Calculated properties

Calculations on the gas-phase reaction B(OtBu)3 + H2O → B(OH)(OtBu)2 + tBuOH with ωB97M(2)//PBE0-D3(BJ) (remark: not checked against measurements) yield a reaction enthalpy at 298 K of 0.8 kJ/mol.
Calculations on rock salt ZnO with Be on 16.7% of the cation sites (stress-free, one quasi-random Zn40Be8O48 cell) with HSE06 on r2SCAN+rVV10 geometries (remark: not checked against measurements) yield a highest filled level relative to the wurtzite phase's (aligned at the anions) of 0.04 eV and a lowest empty level relative to the wurtzite phase's (aligned at the anions) of 0.09 eV.
Calculations on the reaction HCl(g) → Cl(surface) + 1/2 H2(g) on chlorine-modified NiSi(010) (initially bare, 10.6 adsorbed Cl/nm², Pnma indexing with b as the smallest lattice constant) (1.13 nm² cell) with rev-vdW-DF2//r2SCAN+rVV10 (remark: not checked against measurements; a rebuilt layer, which a real surface needn't reach; the starting surface has a lower form) yield a mean reaction energy (from zero up to this coverage) of -0.99 eV.
With DD-r2SCAN, we obtain for a substitutional phosphorus impurity at the oxygen site in α-quartz silica [P3221] (net spin 1 μB at charge +2 and 2 μB at charge +1, in a metastable form at charge +2) (remark: it has rearranged away from the named sites; the spin is unsure) a mass-weighted displacement ΔQ between the charge states (+2/+1) of 8.78 amu^½ Å and a largest displacement of an atom between the charge states (+2/+1) of 0.66 Å.
With ωB97X-D3(BJ), we obtain for gaseous ZrCl2(OtBu)⁻ (singlet, anion of: (tert-butoxo)dichlorozirconium) a Zr-Cl distance (center to ligand) of 2.415 Å, a Zr-O distance of 1.923 Å, a Cl-Zr-Cl angle of 127 degrees and a Cl-Zr-O angle of 117 degrees.
Calculations on an O atom (bonded to 3 In and 1 Ga; to 2 In and 1 Ga without the defect; 3.31 Å from the defect) at an O vacancy (charge 0; the missing O was bonded to 2 In and 1 Ga; nearest metals Ga at 1.5 Å, In at 1.7 Å, In at 2.7 Å, Ga at 3.1 Å and Ga at 3.2 Å) in amorphous In-Ga oxide (In:Ga = 1:1) with r²SCAN (remark: not checked against measurements; a learned potential made the glass; with the core hole its sign may differ) yield an initial-state O 1s binding-energy shift (relative to its element's mean in the defect-free film) of 0.27 eV and an initial-state O 1s binding-energy shift (relative to the same atom without the defect) of 0.26 eV.
Calculations on an O-Hf2 dangling bond near the amorphous-HfO2/monolayer-WSe2 heterointerface (1.6 Å into the amorphous HfO2 from interface 1) with HSE06+D3(BJ) (remark: one site in one model; one charge is only metastable; this method missed its lab check; includes rebonding) yield a vertical level above valence band of monolayer WSe2 (charge 0 to -1) of 0.81 eV, a relaxation energy after the vertical transition (charge 0 to -1) of 1.69 eV and a mass-weighted displacement ΔQ between the charge states (0/-1) of 8.9 amu^½ Å.
Calculations on B on Ga's site next to interstitial H in wurtzite GaN [P63mc] (in its lowest form at each charge) with HSE (remark: not checked against measurements) yield a relaxation volume (charge +1, Fermi level at the valence band top) of -4.6 Å³, a relaxation volume (charge +1, Fermi level at the conduction band bottom) of 1.5 Å³, a slope of the formation energy with tensile biaxial strain in the (001) plane (charge +1, Fermi level at the valence band top) of 8 meV/%, a slope of the formation energy with tensile strain under uniaxial stress along [100] (charge +1, Fermi level at the valence band top, minimum over orientations) of -40 meV/% and a slope of the formation energy with tensile strain under uniaxial stress along [100] (charge +1, Fermi level at the valence band top, maximum over orientations) of 88 meV/%.
Calculations on SiCl4(ads) → SiCl3(ads) + Cl(ads) on MoSi2(112) (tetragonal, Si termination, O precoverage 12.1 nm⁻²) (1.24 nm² cell) with r2SCAN+rVV10//rev-vdW-DF2 (remark: the same calculation in rev-vdW-DF2 missed its lab check on clean surfaces' barriers; the layer has a lower arrangement that the search missed; the surface itself rearranges; may include a further rebuilding of the surface) yield an energy of the transition state relative to the gas-phase reactant of 0.95 eV and an energy of the transition state less that on the clean surface, both relative to the gas of 0.42 eV.
Calculations on gaseous IrCl (name: iridium monochloride) with PBE0-D3(BJ)//ωB97X-D3(BJ) (remark: not checked against measurements; not a one-electron transition, so may not be a spectrum's first strong band) yield a vertical ionization energy of 9.03 eV.
With ωB97X-D3(BJ), we obtain for gaseous BHCl⁺ (singlet, cation of: chlorohydridoboron) a harmonic wavenumber (mode 1 of 4 in ascending order) of 724 cm-1, a harmonic wavenumber (mode 2 of 4 in ascending order) of 724 cm-1, a harmonic wavenumber (mode 3 of 4 in ascending order) of 1149 cm-1 and a harmonic wavenumber (mode 4 of 4 in ascending order) of 2862 cm-1.
Calculations on Co on Al's site at the top of the slip by 1/6[11-2] on (111) in Al [Fm-3m] with r²SCAN (remark: not checked against measurements) yield a segregation energy (on the site nearest the fault plane, negative if bound) of 0.014 eV, a segregation energy (on the lowest site near the fault, negative if bound) of -0.048 eV and a change in the fault energy per 1% of sites (estimated for a dilute random solution) of 1.5 mJ/m².
With r2SCAN-D4//ωB97X-D3(BJ), we obtain for the gas-phase ion-pair formation e⁻ + PtBr2(CO) → PtBr(CO)⁺ + Br⁻ + e⁻ (remark: not checked against measurements) a thermochemical threshold energy at 0 K of 8.69 eV.
With r²SCAN, we obtain for mode I cleavage on (110) in gallium phosphide [F-43m] (remark: this method missed its lab check; leaves out plastic flow and lattice trapping) a Griffith mode-I fracture toughness (lowest over the crack front's directions) of 0.51 MPa m^0.5 and a Griffith mode-I fracture toughness (highest over the crack front's directions) of 0.54 MPa m^0.5.
Calculations on the gas-phase ion-pair formation e⁻ + OSiMe3 → Si(O)Me2⁺ + CH3⁻ + e⁻ (parent molecule: trimethylsiloxyl radical) with ωB97M-V//ωB97X-D3(BJ) (remark: not checked against measurements) yield a thermochemical threshold energy at 0 K of 10.44 eV.
With r2SCAN + Kubo-Greenwood on PBEsol geometries, we obtain for Co randomly substituted for Al in cobalt aluminide [Pm-3m] (6.1 per 100 lattice sites, or 12% of the Al sites, begun with parallel moments, atoms at rest, averaged over directions) (remark: not checked against measurements; this functional tends to overestimate metals' moments) a residual resistivity of one spin channel alone (spin parallel to the starting moments) of 100 μΩ cm and a residual resistivity of one spin channel alone (spin antiparallel to the starting moments) of 920 μΩ cm.
With r²SCAN, we obtain for interstitial molecular N2 in amorphous gallium zinc oxide (Ga:Zn = 1:2) (charge 0, as an N2 molecule, with N bonded to no metal, and N bonded to no metal) (remark: a learned potential made the glass) a N-N bond length of 1.094 Å, a highest harmonic wavenumber of the defect's atoms, with the host held of 2399 cm-1 and a mean Bader charge of that N of -0.03 e.
Calculations on an O atom (bonded to 2 Ga; to 3 Ga without the defect; 1.70 Å from the defect) at interstitial H (charge -1; as a hydroxyl; nearest metals Zn at 2.3 Å, Zn at 2.4 Å, In at 2.5 Å, Ga at 2.6 Å and Ga at 2.8 Å) in In-Ga-Zn oxide (amorphous, 1:1:2 metal atomic ratio) with r²SCAN (remark: not checked against measurements; a learned potential made the glass; it may ionize in a larger cell; metals trap two of the electrons, and in HSE06 such forms are almost never as stable as charge +1; without the cell's charged background, about 0.2 eV higher per unit of positive charge; with the core hole its sign may differ) yield an initial-state O 1s binding-energy shift (relative to its element's mean in the defect-free film) of -0.01 eV and an initial-state O 1s binding-energy shift (relative to the same atom without the defect) of -0.66 eV.
Calculations on one CO2 molecule in BPSG dielectric containing three boron and two phosphorus atoms per 14 silicon atoms (represented by Si28B6P4O75) with rev-vdW-DF2 on r2SCAN+rVV10 geometries (remark: not checked against measurements; the glass is a bond-switching model) yield a solution energy at the lowest site (from the free gas, negative if bound, median over 5 cells) of -0.38 eV.
Calculations on the CH3NCH* fragmentation step giving CH3N* + CH* on a RhAl(110) slab with an Al/Rh mixed termination with rev-vdW-DF2 (remark: this method missed its lab check) yield an activation barrier from the adsorbed reactant of 1.52 eV.
With LDA on r2SCAN+rVV10 geometries, we obtain for a free-standing (010) slab of monoclinic (P21/c) Hf0.5Zr0.5O2 with 6 cation layers (Hf and Zr in alternate planes, bare) (remark: not checked against measurements) a surface energy (mean of both faces) of 1.65 J/m2, an energy relative to the bulk monoclinic (P21/c) phase of 455.2 meV per cation and a magnitude of the difference between its faces' vacuum levels of 0.02 eV.
With r2SCAN + a Boltzmann size-effect model, we obtain for CrB-type ZrAl [Cmcm] ((101) top surface, current in that plane and perpendicular to [10-1], single crystal with fully diffuse surfaces) (remark: not checked against measurements; its bulk resistivity comes from a calculation that missed its lab check) a thin-film resistivity at 295 K (5 nm thick) of 77.5 μΩ cm, a thin-film resistivity at 295 K (10 nm thick) of 63.0 μΩ cm and a thin-film resistivity at 295 K (20 nm thick) of 56.0 μΩ cm.
With r2SCAN+rVV10, we obtain for zinc blende AlN co-doped with 25% Mg and 12.5% Ta on the cation sites (stress-free, one quasi-random Al30Mg12Ta6N48 cell) a mean Bader charge of Al of 2.48 e, a mean Bader charge of Ta of 2.46 e, a mean Bader charge of Mg of 1.69 e and a mean Bader charge of N of -2.28 e.
Calculations on the aqueous cleavage of the Si-O bond of SiF2-O in the ring SiF2O(SiH2O)4 (a cluster model of SiO2) by F⁻ (3 further explicit waters, etchant at 1 mol/L, associative path) with LC-ωPBE-D3(BJ)/SMD//B3LYP-D4 (remark: this method missed its lab check) yield a Gibbs energy of the reactant complex relative to the separated reactants (25 °C) of 30.5 kJ/mol, a Gibbs energy of the first intermediate relative to the separated reactants (adduct, 25 °C) of -6.4 kJ/mol, a Gibbs energy of the second transition state relative to the separated reactants (Si-O forms, 25 °C) of 12.4 kJ/mol, a Gibbs energy of the second intermediate relative to the separated reactants (adduct, 25 °C) of 1.7 kJ/mol, a Gibbs energy of the third transition state relative to the separated reactants (3 H transfers, 25 °C) of 35.6 kJ/mol and a Gibbs energy of the third intermediate relative to the separated reactants (adduct, 25 °C) of 29.1 kJ/mol.